DFT results

ZrTeS4 (P2/m, no. 10), +3.6% shear strain between [100] and [010] | HSE06+D3 | theoretical direct band gap 1.614 eV | strain energy 0.482 meV/atom | τ 0.182 GPa
RuCoGaGe (F-43m) | PBEsol | single-crystal elastic constant C44 45.12 GPa | isotropically averaged Drude plasma energy 4.317 eV | bulk resistivity × MFP, directional mean 16.69 10⁻¹⁶ Ω m² | Poisson's ratio ν_H in the Hill approximation 0.382 | isotropic aggregate V_P 5.341 km s⁻¹ | transverse sound velocity v_t of the polycrystalline aggregate 2.335 km s⁻¹
ordered CdPbAs0.5PSb0.5 (C2, no. 5) | SCAN+rVV10 | ΔE_f 0.07 eV per atom
KRbCu2ZrTe4 (P2, no. 3) | HSE06 | ΔE_f -0.90 eV per atom